{"formula": "La₃CAs", "sg": "No. 221", "xc": "HISS+SOC", "density of electronic states g(E) within roughly 0.2 eV on either side of the Fermi level [states/eV per atom]": 0.554}
{"formula": "TaNbAg", "sg": "No. 129", "xc": "r²SCAN", "density of electronic states g(E) within roughly 0.2 eV on either side of the Fermi level [states/eV per atom]": 0.598, "unscreened plasma energy averaged over polarisation directions [eV]": 4.724, "in-plane Drude plasma frequency [eV]": 4.841, "bare c-axis plasma frequency ωp,c [eV]": 4.480, "direction-averaged ρλ [10⁻¹⁶ Ω m²]": 11.90, "(ρλ)_ab [10⁻¹⁶ Ω m²]": 11.03}
{"formula": "La₂NiGa", "sg": "No. 38", "case": "on the lattice of La2PtGa", "xc": "r²SCAN", "density of electronic states g(E) within roughly 0.2 eV on either side of the Fermi level [states/eV per atom]": 1.163, "Fermi-surface average of vF [10⁵ m/s]": 1.979}
{"formula": "FeGa₂Si", "sg": "No. 194", "case": "-3.6% biaxial strain in the (0001) plane", "xc": "vdW-DF3-opt1", "density of electronic states g(E) within roughly 0.2 eV on either side of the Fermi level [states/eV per atom]": 0.459, "energy relative to the unstrained structure [meV per atom]": 40.91, "average in-plane normal stress (+ tensile, − compressive) [GPa]": -13.99}